Task: estimate the DFT (r2SCAN) result for a neutral vacancy on the Ag sublattice (V_{Ag}) in GaMg2AgTe4 [I-42m].
Answer: M_tot(with vacancy) − M_tot(pristine) 0.00 Bohr magnetons

Q: What does DFT (r2SCAN) give for Y3Ca [P6_3/mmc]?
A: The largest atom-resolved magnetic moment is 0.38 Bohr magnetons, the saturation magnetization is 0.00 T, the magnitude of the spin polarization at the Fermi level is 0.00 % and the min(E_non-FM) − EFM is -8 meV per magnetic atom.